Simulation summary

| Crystal | Symmetry | Theory | Result | expt. |
|---|---|---|---|---|
| Th6C | C2/m | r2SCAN meta-GGA | density 11.38 g/cc; energy relative to competing phases 38 meV/atom; E_coh per atom 6.27 eV/atom; Fermi-level density of states 1.05 per eV per atom | - |
| Lu2CI2 | P-3m1 | r2SCAN+rVV10 | density 8.11 g/cc; energy relative to competing phases -57 meV/atom; E_coh per atom 5.13 eV/atom | - |
| trisodium orthoborate | P2_1/c | r2SCAN meta-GGA | density 2.56 g/cc; E_coh per atom 4.70 eV/atom | - |
| Ti2O3 | C2/m | r2SCAN+rVV10 | density 4.55 g/cc; energy relative to competing phases 47 meV/atom; E_coh per atom 6.87 eV/atom; Fermi-level density of states 0.19 per eV per atom | Ti2O3 (R-3c): cohesive energy 6.641 eV per atom (heats of formation); Ti2O3 (trigonal, R-3c): density 4.6 g/cm³ |
| Fe2YB2 | I4/mmm | r2SCAN meta-GGA | density 6.19 g/cc; energy relative to competing phases 39 meV/atom; E_coh per atom 5.51 eV/atom; Fermi-level density of states 0.33 per eV per atom | - |
| Al4LaSr | R-3m | DFT (PBEsol) | density 4.15 g/cc; Fermi-level density of states 0.48 per eV per atom | - |
| Al5NaGe | Cmcm | r2SCAN+rVV10 | density 2.76 g/cc; energy relative to competing phases 122 meV/atom; E_coh per atom 3.40 eV/atom; Fermi-level density of states 0.29 per eV per atom | - |
| BaAu4Sn12 | Im-3 | r2SCAN meta-GGA | density 8.64 g/cc; energy relative to competing phases -9 meV/atom; E_coh per atom 3.46 eV/atom; Fermi-level density of states 0.33 per eV per atom | - |
| Sr2C2I | C2/m | r2SCAN meta-GGA | density 4.22 g/cc; E_coh per atom 4.77 eV/atom; Fermi-level density of states 0.193 per eV per atom | - |
| potassium lutetium double molybdate | P-3m1 | r2SCAN meta-GGA | density 4.04 g/cc; E_coh per atom 5.86 eV/atom | - |
| LaMg3NiIn | Cmcm | r2SCAN meta-GGA | density 4.72 g/cc; energy relative to competing phases 68 meV/atom; E_coh per atom 2.95 eV/atom; Fermi-level density of states 0.72 per eV per atom | - |
| titanite-type CaGe2O5 | C2/c | r2SCAN+rVV10 | density 4.88 g/cc; energy relative to competing phases 8 meV/atom; E_coh per atom 5.42 eV/atom | CaGe2O5 (phase not stated): density 4.86 g/cm³ |
| PdBa2Te | R-3m | r2SCAN+rVV10 | density 5.50 g/cc; energy relative to competing phases 131 meV/atom; E_coh per atom 4.06 eV/atom | - |
| Al2SrH2 | P-3m1 | r2SCAN meta-GGA | density 2.83 g/cc; energy relative to competing phases 30 meV/atom; E_coh per atom 3.10 eV/atom; Fermi-level density of states 0.05 per eV per atom | - |
| Nb4C2PCl2 | R3m | r2SCAN+rVV10 | density 6.09 g/cc; E_coh per atom 6.46 eV/atom; Fermi-level density of states 0.34 per eV per atom | - |
| AuI2Br | I4/mcm | r2SCAN+rVV10 | density 6.04 g/cc; energy relative to competing phases 39 meV/atom; E_coh per atom 2.10 eV/atom | - |
| Be2RaCl6 | P-1 | r2SCAN+rVV10 | density 3.67 g/cc; energy relative to competing phases 21 meV/atom; E_coh per atom 4.04 eV/atom | - |
| L21 InAg2Gd | - | r2SCAN meta-GGA | density 9.47 g/cc; energy relative to competing phases -17 meV/atom; E_coh per atom 3.42 eV/atom; Fermi-level density of states 0.33 per eV per atom | - |
| arsenopyrite-type RuSbTe | - | r2SCAN meta-GGA | density 8.69 g/cc; energy relative to competing phases -19 meV/atom; E_coh per atom 4.06 eV/atom | density 8.87 g/cm³ (arsenopyrite type, 298 K, X-ray density) |
| InHgMo2Ti4 | Pmmm | r2SCAN meta-GGA | density 8.43 g/cc; energy relative to competing phases 227 meV/atom; Fermi-level density of states 1.08 per eV per atom | - |
| titanyl fluoride | I4cm | r2SCAN meta-GGA | density 3.04 g/cc; E_coh per atom 5.80 eV/atom | TiOF2 (cubic, Pm-3m): density 3.09 g/cm³ (X-ray diffraction) |
| TiMgLi6N4 | P-43m | r2SCAN meta-GGA | density 2.51 g/cc; energy relative to competing phases 60 meV/atom; E_coh per atom 3.80 eV/atom | - |
| ZnKAs | P6_3/mmc | DFT (PBEsol) | density 3.85 g/cc | - |
| CdAg4Sr | P-6m2 | r2SCAN meta-GGA | density 7.85 g/cc; energy relative to competing phases 0 meV/atom; E_coh per atom 2.59 eV/atom; Fermi-level density of states 0.41 per eV per atom | - |
| Mg4SbS2Br | I-42m | r2SCAN+rVV10 | density 2.82 g/cc; energy relative to competing phases 163 meV/atom; E_coh per atom 3.37 eV/atom | - |
| OsNbSb | F-43m | r2SCAN meta-GGA | density 11.28 g/cc; energy relative to competing phases -149 meV/atom; E_coh per atom 6.09 eV/atom | - |
| Ga2MgY2 | P4/mbm | rev-vdW-DF2 | density 4.91 g/cc; energy relative to competing phases 11 meV/atom; Fermi-level density of states 0.65 per eV per atom | - |
| InPbS2 | R-3m | r2SCAN meta-GGA | density 6.62 g/cc; energy relative to competing phases 134 meV/atom; E_coh per atom 3.33 eV/atom; Fermi-level density of states 0.54 per eV per atom | - |
| Mg2OsH6 | Fm-3m | r2SCAN meta-GGA | density 5.55 g/cc; energy relative to competing phases -122 meV/atom; E_coh per atom 3.24 eV/atom | - |
| CeLi2Br6 | C2/m | r2SCAN+rVV10 | density 4.11 g/cc; energy relative to competing phases 22 meV/atom; E_coh per atom 3.56 eV/atom | - |
| dhcp FeH | P63/mmc | r2SCAN meta-GGA | density 6.92 g/cc; energy relative to competing phases 71 meV/atom; E_coh per atom 3.43 eV/atom; Fermi-level density of states 0.48 per eV per atom | - |
| Mg4AgAu2Bi | P4/mmm | r2SCAN meta-GGA | density 8.42 g/cc; energy relative to competing phases 59 meV/atom; E_coh per atom 2.74 eV/atom; Fermi-level density of states 0.28 per eV per atom | - |